Calculated properties

Sr2MgAl3 in Cm; hybrid DFT (HSE06); heat of formation: -0.22 eV atom⁻¹